* Ge monovacancy in the vicinity of the Si0.5Ge0.5(001)/SiO2 interface with Si0.5Ge0.5 epitaxially strained to Si, 9.1 Å into the Si0.5Ge0.5 from interface 2, at a site bonded to 2 Ge + 2 Si: HISS (remark: one site in one model; not converged with the cell's size; the same calculation in HSE06 missed its lab check) ε(0/-1) − E_VBM, Si0.5Ge0.5 0.34 eV